First-principles data

compound	case	functional	remark	mean nearest-neighbour distance of thallium [Å]	Tl off-center displacement [Å]	total magnetic moment per dopant [μB]	⟨d_NN⟩ of the replaced atom in the pure host [Å]
3C-SiC (F-43m) with Tl on 3.12% of the Si sites (1.5×10²¹ cm⁻³)	periodic array of neutral dopants, at the undoped r2SCAN lattice, site symmetry -43m	r2SCAN meta-GGA	not checked against measurements	2.164	0.00	0.92	1.887